{"compound": "wurtzite AlN", "space_group": "No. 186", "system": "gallium substitutional on aluminum complexed with a calcium substitutional on aluminum, charge 0, spin 1/2, about C1 symmetry, nucleus: Al with 4 N at 1.87 to 1.90 Å, 4.51 Å from the atom with the most spin", "method": "hybrid DFT (HSE06)", "remark": "rough, as it's sensitive to the k-mesh; the isotropic part lacks core polarization", "principal ²⁷Al hyperfine value (smallest in size) [MHz]": 1.48, "principal ²⁷Al hyperfine value (middle in size) [MHz]": 1.48, "principal ²⁷Al hyperfine value (largest in size) [MHz]": 6.36}
{"compound": "alpha-Al2O3", "system": "vanadium substitutional on aluminum, charge -1, spin 3/2, about C3 symmetry, nucleus: Al with 6 O at 1.81 to 1.98 Å, 3.52 Å from the atom with the most spin, mean of 3 alike", "method": "hybrid DFT (HSE06)", "remark": "the isotropic part lacks core polarization", "principal ²⁷Al hyperfine value (smallest in size) [MHz]": 2.67, "principal ²⁷Al hyperfine value (middle in size) [MHz]": 2.74, "principal ²⁷Al hyperfine value (largest in size) [MHz]": 4.35}